First-principles data

compound & case & method & shortest O–Rh interatomic distance [Å] & Bader charge of the O solute [e] & expansion normal to the boundary relative to the clean boundary [Å] \\
\hline
O at the Σ3 (112)[1-10] symmetric tilt grain boundary in fcc Rh & interstitial, 1.41 solute atoms per nm² & r2SCAN & 2.03 & -0.91 & 0.10 \\